Simulation summary

We ran DFT (r2SCAN) on Fe3ScB4 in #63 and found that its Sc 3d orbital occupancy per atom is 1.9, its scandium 3d band centre (filled states only, Fermi level at zero) is -2.77 eV, its Fe 3d orbital occupancy per atom is 6.8, its iron 3d band centre (filled states only, Fermi level at zero) is -2.40 eV, its B 2p orbital occupancy per atom is 2.5 and its boron 2p band centre (filled states only, Fermi level at zero) is -4.61 eV.

We ran r2SCAN+rVV10 on Rb2TeBr4F2 in #12 and found that its Br 4p orbital occupancy per atom is 5.5, its band center ε_4p − E_VBM of occupied Br states is -1.69 eV, its F 2p orbital occupancy per atom is 5.6 and its band center ε_2p − E_VBM of occupied F states is -3.79 eV.

When Sn3Tl2Cl8 in #12 is calculated with r2SCAN+rVV10, the Tl 6s orbital occupancy per atom is 2.0, the band center ε_6s − E_VBM of occupied Tl states is -3.76 eV, the Tl 6p orbital occupancy per atom is 0.7, the Sn 5s orbital occupancy per atom is 1.9, the band center ε_5s − E_VBM of occupied Sn states is -4.73 eV and the Sn 5p orbital occupancy per atom is 1.4.

When Ag3As in #139 is calculated with DFT (r2SCAN), the Ag 4d orbital occupancy per atom is 9.9, the silver 4d band centre (filled states only, Fermi level at zero) is -4.96 eV, the As 4s orbital occupancy per atom is 1.9, the arsenic 4s band centre (filled states only, Fermi level at zero) is -10.95 eV, the As 4p orbital occupancy per atom is 4.0 and the arsenic 4p band centre (filled states only, Fermi level at zero) is -3.50 eV.

When MnLaS3 in #62 is calculated with DFT (r2SCAN), the La 5d orbital occupancy per atom is 1.8, the La 4f orbital occupancy per atom is 0.2, the lanthanum 4f band centre (filled states only, Fermi level at zero) is -2.22 eV, the Mn 3d orbital occupancy per atom is 5.2, the manganese 3d band centre (filled states only, Fermi level at zero) is -3.50 eV and the S 3p orbital occupancy per atom is 4.7.

When Ag2BaGeF8 in #10 is calculated with DFT (r2SCAN), the Ge 4p orbital occupancy per atom is 0.7, the band center ε_4p − E_VBM of occupied Ge states is -6.60 eV, the F 2p orbital occupancy per atom is 5.7 and the band center ε_2p − E_VBM of occupied F states is -4.20 eV.

We ran r2SCAN+rVV10 on C12H10MnN2O6 in #15 and found that its N 2p orbital occupancy per atom is 3.3, its band center ε_2p − E_VBM of occupied N states is -5.30 eV, its H 1s orbital occupancy per atom is 0.5, its band center ε_1s − E_VBM of occupied H states is -7.42 eV, its Mn 3d orbital occupancy per atom is 5.2 and its band center ε_3d − E_VBM of occupied Mn states is -1.77 eV.

When GaAuY in #62 is calculated with DFT (r2SCAN), the Ga 4p orbital occupancy per atom is 2.6 and the gallium 4p band centre (filled states only, Fermi level at zero) is -2.62 eV.

When SnGaRhRu in #216 is calculated with DFT (r2SCAN), the Ga 4p orbital occupancy per atom is 2.0, the gallium 4p band centre (filled states only, Fermi level at zero) is -4.83 eV, the Sn 5s orbital occupancy per atom is 1.1, the tin 5s band centre (filled states only, Fermi level at zero) is -9.20 eV, the Sn 5p orbital occupancy per atom is 2.4 and the tin 5p band centre (filled states only, Fermi level at zero) is -5.04 eV.

When ZrTiPd2Sn2 in Pm is calculated with DFT (r2SCAN), the Sn 5s orbital occupancy per atom is 1.4, the band center ε_5s − E_VBM of occupied Sn states is -7.56 eV, the Sn 5p orbital occupancy per atom is 3.1 and the band center ε_5p − E_VBM of occupied Sn states is -2.47 eV.

When C3H10N10O2 in #2 is calculated with r2SCAN+rVV10, the N 2p orbital occupancy per atom is 3.3 and the band center ε_2p − E_VBM of occupied N states is -4.76 eV.

When PdZr5Sb3 in #193 is calculated with DFT (r2SCAN), the Sb 5p orbital occupancy per atom is 3.6 and the antimony 5p band centre (filled states only, Fermi level at zero) is -3.67 eV.